{"formula": "Ba2MgBi2", "sg": "Cmc21", "case": "Mg vacancy", "xc": "r2SCAN+rVV10 with HSE06 band edges", "remark": "further charges may be stable", "trap level E_t − E_v (1−/2−) [eV]": 0.16, "trap depth E_c − E_t (1−/2−) [eV]": 0.80}
{"formula": "ordered MgSiAs0.5P1.5", "sg": "No. 5", "case": "Li_Mg defect, in the growth that favours it most", "xc": "r2SCAN with HSE06 band edges", "ΔE_f(q = +1) with the Fermi energy at the VBM [eV]": 2.03, "ΔE_f(q = 0) with the Fermi energy at the VBM [eV]": 1.48, "ΔE_f(q = -1) with the Fermi energy at the VBM [eV]": 1.64}
{"formula": "(010)-oriented gamma-Y2Si2O7 surface", "sg": "No. 14", "case": "top layer O, then O and Y", "xc": "DFT-r2SCAN", "surface formation energy [J/m2]": 1.2}
{"formula": "Mg2SiO4", "sg": "Cmc21", "xc": "r2SCAN with HSE06 band edges", "p-type Fermi-level pinning energy relative to the valence band maximum [eV]": 1.33}
{"formula": "(021)-oriented FeCo6Al5 surface", "sg": "No. 65", "case": "top layer Al, then Co, Al, Co, Al, Co and Fe", "xc": "DFT-r2SCAN", "work function Φ [eV]": 4.3}
{"formula": "Sr2CuMnO3S", "sg": "P4/nmm", "case": "(100) surface, ending in Sr2CuMnO3S over Sr2CuMnO3S", "xc": "DFT-r2SCAN", "work function Φ [eV]": 3.3}
{"formula": "GaN", "case": "Y_Ga defect, in the growth that favours it most", "xc": "r2SCAN with HSE06 band edges", "formation energy with the Fermi level at midgap [eV]": 1.69}
{"formula": "sinoite (Si2N2O)", "case": "O_N-O_N pair", "xc": "DFT-HSE06", "remark": "the host may rearrange around O_N–O_N(0); the host may rearrange around O_N–O_N(-1)", "trap level E_t − E_v (0/1−) [eV]": 5.18, "trap depth E_c − E_t (0/1−) [eV]": 1.43}
{"formula": "Li4SrP2", "sg": "No. 166", "case": "V_Li defect, site 6c at 0 0 0.43, in the growth that favours it most", "xc": "r2SCAN with HSE06 band edges", "formation energy with the Fermi level at midgap [eV]": 0.55}
{"formula": "ordered Ba1.5Sr0.5ZnWO6", "sg": "No. 160", "case": "Ho_Sr defect", "xc": "r2SCAN with HSE06 band edges", "remark": "further charges may be stable", "number of unpaired non-4f electrons (q = +1)": 0.00, "number of unpaired non-4f electrons (q = 0)": 1}
{"formula": "FeTaTe3", "sg": "P21/m", "case": "neutral Fe vacancy, Fe-rich", "xc": "r2SCAN+rVV10", "formation energy before relaxation [eV]": 0.72}
{"formula": "Bi8Te3", "sg": "R-3m", "case": "(10-11) surface, ending in half a plane of Te over Bi, Bi, Te, Bi, Bi and Bi", "xc": "r2SCAN+rVV10", "change in distance of the outermost Te atoms from the slab midplane on relaxation [Å]": -0.09}